Computed values

Q: What does DFT-r2SCAN give for YbPdTl [P31m]?
A: The lattice parameter a is 7.748 Å and the lattice parameter c is 3.869 Å.

Task: estimate the PET-MAD-S 1.6 (machine-learned potential) result for a neutral Sb vacancy in Y5Ir2Sb [Fmmm] (32-atom cell, from the pure elements).
Answer: E_f 3.35 eV

Task: estimate the optB88-vdW result for the point defect Cd_Al in LiHfPtAl [F4̄3m] (1 of 8 replaced) (remark: doubtful: it includes the strain energy of another functional's geometry).
Answer: ΔE_sub 1.56 eV

Q: What does DFT-HSE06 give for Sc₄ZrRu₅ [P4/mmm] (remark: doubtful: it includes the strain energy of another functional's geometry)?
A: The formation enthalpy is -0.76 eV/atom.

Q: What does DFT-PBEsol give for the (11-20) surface of LaZrSbO6 [P312] (5.4 Å film)?
A: The EA is 4.04 eV.

Q: What does DFT-r2SCAN give for the point defect Co_Ta in cubic perovskite KTO (1 of 8 replaced)?
A: The ΔE_sub is 10.57 eV.

Task: estimate the DFT-HSE06 result for calcium hafnate(112̄0) [R3̄] (d_slab = 5.5 Å).
Answer: EA 1.78 eV

Q: What does DFT-HSE06 give for BiAsTe3 [P21/m]?
A: The computed Eg^dir is 1.075 eV and the hole effective mass mh* harmonically averaged over directions is 0.468 m₀.

Q: What does SOGGA give for CrWN₂ [Cm]?
A: The D(E) averaged from about 0.4 eV below to about 0.4 eV above EF is 0.456 states/eV per atom and the maximum spin magnetic moment on a single atom is 2.256 μ_B.

Task: estimate the r2SCAN+rVV10 result for Ni₃Ge₂(0001) [R3̄m] (d_slab = 18.3 Å).
Answer: D(E) averaged from about 0.2 eV below to about 0.2 eV above EF 0.571 states/eV per atom

Task: estimate the DFT-PBEsol result for Pd₅ZnBi [P4/mmm].
Answer: volume per atom 16.7 Å3/atom

Task: estimate the DFT-PBEsol result for Cd substituting for Tl (site 1 of 2) in ScTl2SbTe4 [P2/m] (1 in 8).
Answer: ΔE_sub 0.54 eV